We ran PBE+D3(BJ) on ZrSe2 (zirconium diselenide) [No. 164] (remark: doubtful) and found that its elastic constant C44 is 15.62 GPa and its Poisson's ratio (Hill average) is 0.187. When SnGeSi2O8 [No. 65] (+1.6% biaxial strain in the (001) plane) is calculated with DFT-PBE, the longest distance from Sn to its first shell of neighbours is 2.106 Å and the strain normal to the (001) plane is -0.918 %.